crystal  symmetry  case  functional  remark  result
(101) face of alpha-cristobalite SiO2 with 2.4 O-bound trimethylsilyl groups and 2.4 OH groups per square nanometre  -  O atom (bonded to O and Si of the surface; accepting an H bond from O) of adsorbed atomic O, adsorption density 0.61 nm⁻²  r2SCAN on r2SCAN+rVV10 geometries  one of several forms of this termination; at best metastable, as a reacted form is lower; a bond of the surface opens; less sure, as electrons probably drifted into a level that the hole pulls down  Bader charge on O in the core-hole state, including the charge of the hole -0.47 e; ΔN_Bader of the adsorbate (core-hole state minus ground state, overestimates charge transfer) 0.65
adsorbate-free Ir(111)  -  O atom (bonded to 3 Ir of the surface) of reacted N2O (split into N2 (on Ir) and O (on Ir)), adsorption density 0.98 nm⁻²  r2SCAN on r2SCAN+rVV10 geometries  other products may be lower  ground-state partial charge on O from Bader analysis -0.78 e; Bader charge on O in the core-hole state, including the charge of the hole -0.62 e; ΔN_Bader of the adsorbate (core-hole state minus ground state, overestimates charge transfer) 0.85
ordered Hf0.5Zr0.5O2  Pc  O_i-O_i complex, polar orthorhombic phase, Hf and Zr in alternate (001) planes, charge 0, on the O site with 2 Zr at 2.04 to 2.16 Å and 1 Hf at 2.13 Å, atom: O with 1 O at 1.46 Å, 2 Zr at 2.10 to 2.14 Å and 1 Hf at 2.66 Å, part of the defect  r2SCAN  -  ground-state q_Bader(O) -0.71 e
amorphous HfO2 and amorphous SiO2 between TiN(001) electrodes with 1.7 more O per nm²  -  O atom (bonded to 4 Hf at 2.09 to 2.58 Å; 2.4 Å from the defect's centre; 4.0 Å into the amorphous HfO2 from the electrode's outer plane) at an O vacancy (4.5 Å into the amorphous HfO2 from the electrode's outer plane) in a stack  r2SCAN  one small model of the interface; a lower structure may be missing  Bader partial charge q of oxygen (ground state) -1.37 e; increase in electron population on the core-hole atom from states within about 1 eV of the Fermi energy 0.00
monoclinic HfO2(-111) hydroxylated to 2.3 bridged and 2.3 terminal OH groups/nm²  -  O atom (in C5H7O2; bonded to C, and to Hf of the surface; accepting an H bond from O; one of 2 alike) of reacted acetylacetone (enol) (split into C5H7O2 (on Hf) and H (on O)), adsorption density 0.76 nm⁻²  r2SCAN on r2SCAN+rVV10 geometries  other products may be lower  ground-state partial charge on O from Bader analysis -1.27 e; Bader charge on O in the core-hole state, including the charge of the hole -0.76 e; ΔN_Bader of the adsorbate (core-hole state minus ground state, overestimates charge transfer) 0.18; initial-state O 1s CLS range over like atoms (max − min) 0.16 eV
bare Mo(110)  -  O atom (in CH3OS; bonded to S, and to Mo of the surface) of reacted MeSO3H (split into CH3OS (on Mo), O (on Mo) and OH (on Mo)), coverage 0.89 per nm²  r2SCAN on r2SCAN+rVV10 geometries  other products may be lower  ground-state partial charge on O from Bader analysis -1.20 e; Bader charge on O in the core-hole state, including the charge of the hole -0.78 e; ΔN_Bader of the adsorbate (core-hole state minus ground state, overestimates charge transfer) 0.78
wurtzite zinc(II) oxide  P63mc  V_O-Ag_Zn complex, charge +1, atom: O with 3 Zn at 1.93 to 1.94 Å and 1 Ag at 2.28 Å, 2.3 Å from the defect  r2SCAN  -  ground-state q_Bader(O) -1.23 e; change in O Bader charge relative to the perfect crystal 0.04 e
baddeleyite (zirconium oxide)  -  H_i, charge -1, atom: O with 4 Zr at 2.10 to 2.32 Å, 2.2 Å from the defect  r2SCAN  -  ground-state q_Bader(O) -1.34 e; change in O Bader charge relative to the perfect crystal 0.02 e